TiV2Ir [Ama2] was studied in PET-OMAD-S (machine-learned potential), where its formation energy from the elements equals -0.52 eV atom⁻¹.
Fr2TaOCl5 [I4mm] was studied in HISS, where its computed band gap Eg equals 4.86 eV.
Within PET-OMat-S (machine-learned potential), Co4Al5Si [C2/m] is found to have an average volume per atom of 13.3 Å^3/atom.
Within TASK, the (110) surface of RuFeIr4 [Pmmm] (6.5-Å-thick slab) is found to have a N(E) within ~0.2 eV of EF of 0.979 states/eV per atom, a spin polarisation near the Fermi level of -0.19 % and a largest atomic spin magnetic moment of 3.354 μB.